{"formula": "RhPtAg2Cd4", "sg": "P4/mmm", "xc": "r2SCAN+rVV10", "shear modulus [GPa]": 39.5, "Young's modulus [GPa]": 107}
{"formula": "CoVAsO6", "sg": "P42nm", "xc": "DFT (PBE)", "shear modulus [GPa]": 121, "Young's modulus [GPa]": 306}
{"formula": "trigonal VRu3H3", "sg": "P3m1, trigonal", "xc": "DFT (r2SCAN)", "shear modulus [GPa]": 171, "Young's modulus [GPa]": 427}
{"formula": "cubic Sc3GaC", "sg": "Pm-3m, cubic", "xc": "DFT (r2SCAN)", "shear modulus [GPa]": 94, "Young's modulus [GPa]": 218}
{"formula": "monoclinic BaBr6", "sg": "C2/c, monoclinic", "xc": "DFT (r2SCAN)", "shear modulus [GPa]": 3, "Young's modulus [GPa]": 9}
{"formula": "orthorhombic YNiC2", "sg": "Amm2, orthorhombic", "xc": "DFT (r2SCAN)", "shear modulus [GPa]": 104, "Young's modulus [GPa]": 259}
{"formula": "sulvanite Cu3VS4", "sg": "P-43m, cubic", "xc": "DFT (PBE)", "shear modulus [GPa]": 26, "Young's modulus [GPa]": 64}
{"formula": "tetragonal HgSnTeO6", "sg": "P4_2nm, tetragonal", "xc": "r2SCAN+rVV10", "shear modulus [GPa]": 47, "Young's modulus [GPa]": 130}
{"formula": "BaDy2NiO5", "sg": "Immm", "xc": "DFT (PBE)", "shear modulus [GPa]": 67, "Young's modulus [GPa]": 172}
{"formula": "CrB-type VB", "sg": "Cmcm, orthorhombic", "xc": "DFT (r2SCAN)", "shear modulus [GPa]": 247, "Young's modulus [GPa]": 577}
{"formula": "rhombohedral RbNi3AlO8", "sg": "R-3m, rhombohedral", "xc": "r2SCAN+rVV10", "shear modulus [GPa]": 38, "Young's modulus [GPa]": 95}
{"formula": "monoclinic CsSbO2", "sg": "C2/c, monoclinic", "xc": "r2SCAN+rVV10", "shear modulus [GPa]": 14, "Young's modulus [GPa]": 37}